Computed values

cubic TiFe3 (space group Fm-3m, No. 225) by r2SCAN → mean Bader charge (Ti) 1.24 e, mean Bader charge (Fe) -0.41 e
triclinic Na2AgICl6 (space group P1, No. 1) by r²SCAN+rVV10 shifted to the HSE06 gap → refractive index at long wavelengths 2.24, electronic permittivity 5.03, refractive index at 589 nm 2.93, birefringence at long wavelengths 0.989, birefringence at 589 nm 2.400, onset of direct absorption at 1 per μm 1.82 eV
orthorhombic Rh7Zn5B3 (space group Pmma, No. 51) by r2SCAN → states at the Fermi level 0.29 per eV per atom
cubic Ca2Pd6B (space group Fm-3m, No. 225) by r2SCAN → mean Bader charge (Ca) 1.35 e, mean Bader charge (Pd) -0.48 e, mean Bader charge (B) 0.21 e
triclinic ordered Ge0.4375Si0.5625 (space group P1, No. 1) by r2SCAN → electron density of states mass 1.2 m_e, effective density of conduction states at 300 K 3.4e+19 per cm³, distance to the next conduction band 0.02 eV, hole mass 0.28 m_e, hole density of states mass 0.70 m_e, effective density of valence states at 300 K 1.5e+19 per cm³
triclinic K4ZnW3O12 (space group P-1, No. 2) by r2SCAN → cohesive energy with spin-orbit coupling 5.39 eV/atom
cubic Cs2HgSnCl6 (space group Fm-3m, No. 225), 119Sn Mössbauer effect by r²SCAN+rVV10 → isomer shift against CaSnO3 or SnO2 (Sn) 4.05 mm/s, quadrupole splitting (Sn) 0.00 mm/s
CsC4O2N2H3S (space group C2/m) by r2SCAN → bulk over shear modulus 2.05, longitudinal sound speed 3.13 km/s, transverse sound speed 1.70 km/s, mean sound speed 1.90 km/s, Debye temperature 234 K, minimum lattice thermal conductivity 0.62 W/(m K)
Na3Zn2SbO6 (space group C2/m) by HSE06 → computed least direct gap 4.12 eV, computed band gap with spin-orbit coupling 3.99 eV, computed least direct gap with spin-orbit coupling 4.12 eV
tetragonal Sr2RhAu3Sn4 (space group P-4m2, No. 115) by r2SCAN → states at the Fermi level per eV per atom of its element (Sr 4d) 0.44, states at the Fermi level per eV per atom of its element (Rh 4d) 0.94, states at the Fermi level per eV per atom of its element (Au 5d) 0.12, states at the Fermi level per eV per atom of its element (Sn 5s) 0.085, states at the Fermi level per eV per atom of its element (Sn 5p) 0.50
monoclinic Ta2MoSe6 (space group C2/m, No. 12) by r²SCAN+rVV10 (remark: metallic, and in good metals electrons carry most of the heat) → bulk over shear modulus 1.73, longitudinal sound speed 3.09 km/s, transverse sound speed 1.76 km/s, mean sound speed 1.96 km/s, Debye temperature 208 K, minimum lattice thermal conductivity 0.47 W/(m K)
orthorhombic Ti2Pd2Pt (space group Cmcm, No. 63) by r2SCAN → plasma frequency 2.89 eV, rms Fermi velocity 2.87 ×10⁵ m/s, resistivity times mean free path 18.5 ×10⁻¹⁶ Ω m², lowest plasma frequency 2.34 eV, highest plasma frequency 3.17 eV, resistivity times mean free path along best axis 15.4 ×10⁻¹⁶ Ω m²
cubic Mo3Ir (space group Pm-3n, No. 223) by r2SCAN → interband ε2 (3 eV) 23, interband ε2 (5 eV) 17
monoclinic CsPbLaO3 (space group P21/m, No. 11) by r²SCAN+rVV10 → computed least direct gap 3.12 eV, computed band gap with spin-orbit coupling 2.98 eV
Sr3Pd2Ag4 (space group C2/m) by r2SCAN → states at the Fermi level 0.31 per eV per atom
monoclinic NaLaTe2O6 (space group C2/c, No. 15) by r2SCAN → field gradient Vzz (Na) -1.38 ×10²¹ V/m², field gradient's asymmetry (Na) 0.15, quadrupole coupling size (Na) 3.48 MHz, highest NQR line (Na) 1.75 MHz, field gradient Vzz (La) -7.43 ×10²¹ V/m², field gradient's asymmetry (La) 0.40